compound; space group; system; theory; remark; result
AgSr2GeSi2; #69; neutral O(i) defect, 24-site supercell, all Δμ = 0 relative to the elemental phases; DFT-r2SCAN; -; ΔE_f -3.48 eV
CuMg2As2O8; #2; neutral F(i) defect, supercell of 26 atoms; PBEsol+U+D3(BJ); -; "calculated largest energy gap near the Fermi level 1.306 eV; calculated energy gap between occupied and unoccupied states 0.774 eV"
Mo6Ta5Hf; #71; (001) face, film 20.4 angstroms in thickness; r2SCAN+SOC; -; DOS within ~0.2 eV of E_F 0.854 states/eV per atom
PdTi2Si2; #127; (100) face, film 12.4 angstroms in thickness; DFT-HSE06; -; calculated band gap 0.00 eV
LaLiGe2; #62; (001) face, film 21.5 angstroms in thickness; DFT (LDA); -; DOS within ~0.2 eV of E_F 0.302 states/eV per atom
SrSiO3; #33; (010) face, film 5.6 angstroms in thickness; DFT-PBEsol; -; valence band maximum below the vacuum level 5.33 eV
Al4Ni2MoNb; #115; neutral Al(Ni) defect, 32-site supercell, all Δμ = 0 relative to the elemental phases; BEEF-vdW; doubtful: it includes the strain energy of another functional's geometry; ΔE_f -0.54 eV
Sc2Rh4Pt2B; I4/mmm; -; DFT-PBEsol; -; DOS within ~0.4 eV of E_F 0.625 states/eV per atom
La6Pd12PtZn4; Amm2; close pair; DFT-PBEsol; -; "DOS within ~0.4 eV of E_F 0.381 states/eV per atom; defect pairing energy (negative when pairing is favourable) 0.513 eV"
Zr3Mn2Zn; P4/mmm; (110) surface, 9.0 Å film; DFT-PBEsol; -; surface energy γ 1.94 J/m2
L12 Ni3Sn; Pm-3m; Rh substituting for Sn, 1 in 8; DFT-PBEsol; -; DOS within ~0.4 eV of E_F 1.062 states/eV per atom
Ba3As2S8; #164; -; DFT-r2SCAN; -; calculated band gap 1.58 eV
In3Ni2; #164; Mo(Ni) defect, substituted fraction x = 1/12; DFT-PBEsol; doubtful; substitutional energy 2.16 eV
Al4Co2Ir; #166; (0001) face, film 6.5 angstroms in thickness; r2SCAN+rVV10; -; surface energy γ 2.14 J/m2
ZrAgAl; I4mm; -; EAM (force field); -; cell volume per atom 19.2 Å³ per atom
Ba4SbTe2Br; #139; (100) face, film 6.9 angstroms in thickness; DFT-PBEsol; -; E_vac − E_CBM 2.51 eV
BiKSSe; #160; -; WC; -; electron effective mass m* 0.20 m_0
NiFeY2Ge4; #38; (010) face, film 6.1 angstroms in thickness; DFT-HSE06; doubtful; net magnetic moment μ 0.42 Bohr magnetons per atom
Al4Mg8Ca; #12; -; HSE03; -; DOS within ~0.4 eV of E_F 0.358 states/eV per atom
BiHf4AsP2; #187; (11-20) face, film 3.7 angstroms in thickness; DFT-PBEsol; -; DOS within ~0.2 eV of E_F 0.538 states/eV per atom
HfH2Se2; C2/m; (010) surface, 11.4 Å film; DFT-PBEsol; -; valence band maximum below the vacuum level 5.61 eV
TiZr2Te6; #12; -; r2SCAN+D3(BJ); -; formation energy -0.97 eV atom⁻¹
Cu3Au-type Pt3Mn; -; Ti(Mn) defect, substituted fraction x = 1/8; DFT-PBEsol; doubtful; DOS within ~0.4 eV of E_F 0.748 states/eV per atom
SnS2; #122; Al(Sn) defect, substituted fraction x = 1/10; DFT-r2SCAN; -; "unit-cell parameter a 5.761 Å; lattice constant c 10.06 Å; mean distance between the dopant and its 4 nearest neighbours 2.255 Å; change in cell volume per atom -3.332 %"